bare NiSi(010), in the setting Pnma, whose b is the shortest axis, surface Ni atom (bonded to 4 Si, and to 2 C of the adsorbate; 0.2 Å above the adsorbate-free surface's top heavy atom) beside reacted MgCp2 (split into C5H5Mg (on Ni) and C5H5 (on Ni and Si)), coverage 0.89 per nm² by r2SCAN ΔSCF on r2SCAN+rVV10 geometries (remark: its lab check passed, but had no case like this; the thin slab distorts; the surface is metastable, as it has a lower form; other products may be lower) -> nickel 2p3/2 core-electron binding energy shift (ΔCEBE) from the same level in the substrate -0.63 eV, initial-state part of BE(Ni 2p3/2) − BE(substrate Ni 2p3/2) -0.63 eV, final-state term of ΔE<sub>B</sub>(Ni 2p3/2) relative to the substrate peak 0.00 eV